{"formula": "CuHfPdPt", "sg": "I-4m2, tetragonal", "case": "+2.4% biaxial strain in the (001) plane", "xc": "LDA (VWN)", "near-Fermi-level density of states (DOS, window half-width ≈ 0.2 eV) [states/eV per atom]": 0.393, "mean magnitude of the group velocity on the Fermi surface [10⁵ m/s]": 5.311}
{"formula": "Co2PtAl3", "sg": "P4/mmm", "xc": "r2SCAN", "lowest optical phonon frequency at Γ (imaginary shown as negative) [cm-1]": 79.43}
{"formula": "AlGa3P3Sb", "sg": "P3m1, trigonal", "xc": "PBEsol", "bulk modulus B0 [GPa]": 73}
{"formula": "silver zinc phosphate (AgZnPO4)", "sg": "I-4, tetragonal", "case": "-1.6% biaxial strain in the (001) plane", "xc": "HSE06", "calculated bandgap [eV]": 3.82}
{"formula": "AlN3Sc2", "sg": "P-3m1, trigonal", "xc": "LDA", "calculated lowest direct band-gap energy E_dir [eV]": 1.695}
{"formula": "InNaP2S3Se3", "sg": "P1, triclinic", "xc": "mTASK", "electron effective mass m* [m₀]": 0.70}
{"formula": "As2CaK2Mg", "sg": "P-4m2, tetragonal", "xc": "N12", "average volume per atom [Å^3/atom]": 29.0}
{"formula": "Se3Sn4Te", "sg": "R-3m, rhombohedral", "case": "+1.5% biaxial strain in the (0001) plane, other dimensions held", "xc": "PBEsol", "remark": "without LO-TO splitting", "highest phonon wavenumber at q = 0 (without LO–TO splitting) [cm-1]": 150}